DFT results

[r²SCAN] amorphous InGaZnO4 generated with a cooling rate of 270 K/ps, Ga atom (with a share of the trapped electrons; neighbours O at 1.83, 1.86 and 1.89 Å; nearest metal In at 2.63 Å; 3.99 Å from the defect) at interstitial H (charge -1; as a hydroxyl; nearest metals Ga at 2.2 Å, Ga at 2.3 Å, Ga at 2.6 Å, Zn at 2.7 Å and Ga at 2.8 Å) (remark: a learned potential made the glass; metals trap two of the electrons, and in HSE06 such forms are almost never as stable as charge +1; includes a lasting rearrangement of the glass): change in s-orbital occupation in the atomic sphere relative to the same atom in the defect-free structure = 0.06
[rev-vdW-DF2//r²SCAN+rVV10] AlCl3 on amorphous SiO2 bearing 4.1 nm⁻² F, molecularly adsorbed at 0.69 per nm² (remark: not checked against measurements; one small patch, and a learned potential made the glass; counts from the monomer, though the vapour can be largely dimers; the surface is metastable, as it has a lower form): adsorption energy, defined as E(adsorbate/surface) − E(surface) − E(free adsorbate) = -0.70 eV